DFT results

Within LAK, a neutral V<sub>S</sub> center (next to 1 Bi and 2 Sb) in a sheet of Bi<sub>2</sub>Sb<sub>2</sub>S<sub>3</sub>Te<sub>3</sub> (simulation box of 20 atoms) is found to have an ionization potential of 4.69 eV. Within DFT-PBEsol, the (001) surface of KFeCl4 (P21/c) (14.6 Å film) is found to have an ionization potential of 6.98 eV. Within LDA+U, the (010) surface of PbCuF4 (C2/m) (11.5 Å film) (remark: doubtful: the cells may differ in a second way, such as a distortion that only some of them made, so their differences needn't come from the stated change) is found to have an ionization potential of 7.78 eV. The (0001) surface of NpCl3 (P63/m) (4.2 Å film) was studied in DFT-PBEsol, where its ionization potential equals 4.57 eV. Within r2SCAN+rVV10, a 2D sheet of HgPH<sub>3</sub> (P2<sub>1</sub>/m) (1 layer thick) is found to have an ionization potential of 5.70 eV. Within DFT (LDA), a (101)-oriented slab of cadmium oxide (CdO) (thickness of about 10 Å, with substitution of the outermost Cd by Hg) is found to have an ionization potential of 6.23 eV. Within DFT (LDA), the (100) surface of AlZrTaO6 (P42nm) (4.7 Å film) is found to have an ionization potential of 7.79 eV. A sheet of ZrSeTe (P63mc) (2 layers) was studied in HSE06+D3(BJ), where its ionization potential equals 5.12 eV. The (010) surface of AgBi2O3F (P21/m) (8.9 Å film) was studied in hybrid DFT (HSE06), where its ionization potential equals 5.79 eV. Within r2SCAN+SOC, a (11-20)-oriented surface of ZnInAsSe (R3m) (16.7 Å thick film) is found to have an ionization potential of 5.33 eV. A (11-20)-oriented surface of Ga<sub>3</sub>AlPSb<sub>3</sub> (P3m1) (10.5 Å thick film) was studied in DFT-PBEsol, where its ionization potential equals 4.79 eV. A (001)-oriented surface of Cs<sub>2</sub>AgCl (Cmcm) (14.6 Å thick film) was studied in DFT (r2SCAN), where its ionization potential equals 1.88 eV.